Formula; Space group; observed; Method; dω/dP of the highest-frequency phonon [cm-1/GPa]; Mode Grüneisen parameter of the highest-frequency phonon; Lowest mode Grüneisen parameter γi, excluding modes below 50 cm-1; Bulk modulus (K) [GPa]
hexagonal PdTe; -; -; r²SCAN; 4.3; 2.70; 2.4; 105
low-temperature GeS₂; No. 43; GeS2 (amorphous): bulk modulus 13.5 GPa; r²SCAN+rVV10; 6.5; 0.30; -0.2; 20